At the Boltzmann equation in r2SCAN level, NaLuO2 (space group R-3m) (temperature: 300) shows an average lattice thermal conductivity at 300 K (r2SCAN) of 10.9 W m-1 K-1, a κ_lat along the lowest-conductivity axis (T = 300 K, BTE, r²SCAN) of 5.06 W m-1 K-1, a κph anisotropy ratio (max/min, 300 K, r2SCAN-BTE) of 2.73, an average phonon broadening relative to mode frequency at 300 K from the BTE with the r2SCAN functional of 2.41 % and a ratio of coherence conductivity κc to total lattice thermal conductivity κL at 300 K (BTE with the r2SCAN functional) of 1.54 %.
According to vdW-DF-cx, TaPo2Te3 (space group #63) has a total magnetic moment per atom of 0.00 μ_B/atom.
According to r2SCAN+rVV10, BiTiSe2 (space group #166) has a formation energy of -0.91 eV atom⁻¹.
At the DFT-r2SCAN level, Ca6Mg(CO3)7 (space group #148) shows an atomic volume of 11.7 A^3/atom.
According to DFT-r2SCAN, HfGeAs (space group P4/nmm) has a calculated E_gap of 0.00 eV.
According to HSE06, on the structure from r2SCAN, TiNbVO6 (space group #4) has an ε∞ of 5.83.
At the Meep, on r2SCAN+D4 level, TiTa2B3 (space group #63) shows a wire-grid extinction ratio (ER) at λ = 193 nm of 24.9 dB and a wire-grid transmittance T at λ = 193 nm of 30 %.
According to DFT-r2SCAN, Pd3SnO8 (space group #10) has an atomic volume of 12.7 A^3/atom.
According to DFT-r2SCAN, TiTa2O4N2 (space group #136) has a total magnetic moment per atom of 0.00 μ_B/atom.
At the DFT-r2SCAN level, Al15Si3P11 (space group #25) shows a shear elastic modulus of 44 GPa and a modulus of elasticity in tension of 112 GPa.
According to PBE0, vaterite lutetium borate (space group #15) has a calculated E_gap of 8.12 eV.
At the DFT-HSE06 level, Li10Au3Zn4GaAl2As10 (space group #21) shows a calculated E_gap of 0.99 eV.